Calculated properties

[DFT-PBEsol] Ba2AuCuAs2 (P-6m2), at 8 GPa: DOS near E_F (about ±0.2 eV) = 0.116 states/eV per atom
[TASK] Pr2HfN2S2 (I4/mmm): DOS near E_F (about ±0.2 eV) = 1.661 states/eV per atom, DOS spin polarization near E_F = 100 %, maximum spin magnetic moment on a single atom = 1.901 μB
[DFT (LDA)] Cd2PbSiP4 (I-42m), fixed Cd2PbSiAs4 cell: DOS near E_F (about ±0.2 eV) = 0.247 states/eV per atom
[DFT-PBEsol] Sc4Pt2PdCu (R-3m): DOS near E_F (about ±0.2 eV) = 0.637 states/eV per atom
[hybrid DFT (HSE06)] CaMn2As2 (P4/nmm) (remark: not the ground state; doubtful): DOS near E_F (about ±0.2 eV) = 0.147 states/eV per atom
[DFT-PBEsol] V6CrGe (Pm-3): DOS near E_F (about ±0.2 eV) = 0.835 states/eV per atom
[MS-PBEl] FeCo5Ge2 (I4/mmm): DOS near E_F (about ±0.2 eV) = 0.690 states/eV per atom, DOS spin polarization near E_F = -41.22 %, maximum spin magnetic moment on a single atom = 3.013 μB
[DFT (r2SCAN)] CrFe3Se4 (P-43m): DOS near E_F (about ±0.2 eV) = 0.403 states/eV per atom, DOS spin polarization near E_F = -20.46 %, maximum spin magnetic moment on a single atom = 3.232 μB
[BEEF-vdW] W2CoAg (Pmm2), at 4 gigapascals: DOS near E_F (about ±0.2 eV) = 0.855 states/eV per atom, average Fermi velocity = 3.166 10⁵ m/s
[DFT (LDA)] RuAu2O5 (I4mm): DOS near E_F (about ±0.2 eV) = 0.299 states/eV per atom
[DFT (r2SCAN)] ZrCr2B4 (Immm) (remark: doubtful: the average over energy may be far from the value at the Fermi level itself, and can even change the other way): DOS near E_F (about ±0.2 eV) = 0.633 states/eV per atom
[DFT-PBEsol] NbSeTe, two-dimensional structure: DOS near E_F (about ±0.2 eV) = 1.040 states/eV per atom, average in-plane Young's modulus Y_2D = 70.95 N/m
[DFT-PBEsol] Nb5Se4 (I4/m), under biaxial strain of +3% in the (110) plane, other dimensions fixed: DOS near E_F (about ±0.2 eV) = 0.586 states/eV per atom, E_strained − E_unstrained = 29.19 meV atom⁻¹, mean in-plane normal stress in the tension-positive convention = 7.745 GPa
[rVV10] Ta2SiC (P6_3/mmc): DOS near E_F (about ±0.2 eV) = 0.330 states/eV per atom
[DFT (LDA)] MoIrNi (P2_1/m), under biaxial strain of -1.5% in the (001) plane, other dimensions fixed: DOS near E_F (about ±0.2 eV) = 0.728 states/eV per atom
[rSCAN] PtP2O2 (R-3m): DOS near E_F (about ±0.2 eV) = 0.248 states/eV per atom
[DFT-PBEsol] Be5Fe (F-43m), uniaxially strained by -1.5% along [001]: DOS near E_F (about ±0.2 eV) = 0.535 states/eV per atom, DOS spin polarization near E_F = -54.30 %, maximum spin magnetic moment on a single atom = 1.267 μB, spin-orbit-induced magnetic anisotropy energy (positive for an easy axis) = -0.011 meV atom⁻¹, magnetocrystalline anisotropy energy per unit volume (positive values favor an easy axis) = -0.216 MJ/m³, m_L (most magnetic element) = 0.091 μB
[hybrid DFT (HSE06)] Nb4Au3 (P6/mmm): DOS near E_F (about ±0.2 eV) = 0.837 states/eV per atom, Hill shear modulus = 65.40 GPa, VRH Young's modulus = 176.1 GPa, C11 = 275.9 GPa, C12 = 188.9 GPa, C13 = 116.5 GPa
[TM] TaPd7 (I4/mmm), -1.5% (110) biaxial strain: DOS near E_F (about ±0.2 eV) = 0.447 states/eV per atom
[DFT (r2SCAN)] TaS2, two-dimensional structure: DOS near E_F (about ±0.2 eV) = 0.537 states/eV per atom
[DFT-PBEsol] L12 Ni3Sn (Pm-3m) (remark: doubtful: the average over energy may be far from the value at the Fermi level itself, and can even change the other way): DOS near E_F (about ±0.2 eV) = 0.700 states/eV per atom
[HSEsol+SOC] Ca2PdAu3Cd2 (P3m1): DOS near E_F (about ±0.2 eV) = 0.381 states/eV per atom
[hybrid DFT (HSE06)] Ta3Ru4Ti (I4/mmm): DOS near E_F (about ±0.2 eV) = 0.723 states/eV per atom, Hill shear modulus = 96.16 GPa, VRH Young's modulus = 257.9 GPa, C11 = 404.2 GPa, C12 = 217.3 GPa, C13 = 206.2 GPa
[DFT-PBEsol] Sn3Ge6C (R3m): DOS near E_F (about ±0.2 eV) = 0.247 states/eV per atom